Formula	Space group	Case	Theory	Remark	Result
orthorhombic neodymium bromide (NdBr3)	Cmcm, No. 63	atomically thin sheet, 2 layers	r2SCAN+D3(BJ)	-	hole effective mass (harmonic mean over directions) 0.508 mₑ; max. atomic spin moment ms 3.043 μ_B
trigonal RhKTe2	P-3m1, No. 164	-	r²SCAN	-	hole effective mass (harmonic mean over directions) 0.651 mₑ
SrCuO4	P-1	-	EV93	doubtful	hole effective mass (harmonic mean over directions) 3.403 mₑ
monoclinic Zn2Mg2S3Te	Cm, No. 8	-	r2SCAN-L	doubtful	hole effective mass (harmonic mean over directions) 0.502 mₑ
Ca3MgF8	Pm-3m	-	PBEsol	-	hole effective mass (harmonic mean over directions) 1.950 mₑ
Ag2SiS3	Cmc21	-	LDA	-	hole effective mass (harmonic mean over directions) 0.803 mₑ; G_VRH 19.22 GPa; E_Hill 52.85 GPa; Poisson's ratio from the Hill-averaged bulk and shear moduli 0.375; speed of sound (longitudinal, polycrystalline) 4.509 km/s
monoclinic HgZnMg6Se6Te2	Cm, No. 8	-	LDA	-	hole effective mass (harmonic mean over directions) 0.292 mₑ
tetragonal MoCu2Se4	I-42m, No. 121	-	optPBE-vdW	-	hole effective mass (harmonic mean over directions) 0.719 mₑ